Computed values

Within EAM (force field), tungsten [Fd-3m] (+1.5% biaxial strain in the (001) plane) is found to have an E_strain of 18.94 meV atom⁻¹ and a half-trace of the in-plane stress tensor (compression negative) of 11.19 GPa. Cd5Zn2Se2Te5 [R3m] (+2.4% uniaxial strain along [0001]) was studied in Stillinger-Weber (force field), where its E_strain equals 3.666 meV atom⁻¹ and its uniaxial tensile stress (negative in compression) equals 1.623 GPa. kawazulite (Bi2Te2Se) (-0.75% uniaxial strain along [1-100]) was studied in rVV10, where its E_strain equals 0.301 meV atom⁻¹ and its uniaxial tensile stress (negative in compression) equals -0.375 GPa. Within HSE12, FeNi7B4 [Cmm2] (+1.5% shear strain between [001] and [010]) (remark: doubtful) is found to have an E_strain of 0.668 meV atom⁻¹ and a shear stress component of 1.613 GPa. ScHfAu4 [C2/m] (+4.5% shear strain between [001] and [010]) was studied in PET-OMat-S (machine-learned potential), where its E_strain equals 10.50 meV atom⁻¹ and its shear stress component equals 4.011 GPa. Within GFN1-xTB (tight binding), Ti4N5 [I4/m] (+1.8% shear strain between [110] and [001]) is found to have an E_strain of 1.029 meV atom⁻¹ and a shear stress component of 1.950 GPa. Sc4FeAl3 [P4/mmm] (+2.4% biaxial strain in the (001) plane) was studied in DFT-r2SCAN (remark: doubtful), where its E_strain equals 6.906 meV atom⁻¹. Within PBEsol+D3, MgHg5S2Te4 [P3m1] (+1.2% biaxial strain in the (0001) plane) is found to have an E_strain of 2.263 meV atom⁻¹ and a half-trace of the in-plane stress tensor (compression negative) of 1.058 GPa. Ti4CrN4 [I4/m] (+1.2% biaxial strain in the (001) plane) was studied in CHGNet 0.3.0 (machine-learned potential), where its E_strain equals 2.730 meV atom⁻¹ and its half-trace of the in-plane stress tensor (compression negative) equals 3.084 GPa. In2Ga2PSb3 [P3m1] (-0.8% biaxial strain in the (0001) plane) was studied in DFT-PBEsol, where its E_strain equals 1.271 meV atom⁻¹ and its half-trace of the in-plane stress tensor (compression negative) equals -0.824 GPa. Within DFT-r2SCAN, chalcopyrite zinc germanium arsenide (+2.4% uniaxial strain along [100], other dimensions held) is found to have an E_strain of 4.359 meV atom⁻¹ and a uniaxial tensile stress (negative in compression) of 2.561 GPa. Within DFT-PBEsol, Mg3Au2Zn [Cmmm] (-3% uniaxial strain along [010]) is found to have an E_strain of 4.305 meV atom⁻¹ and a uniaxial tensile stress (negative in compression) of -2.673 GPa.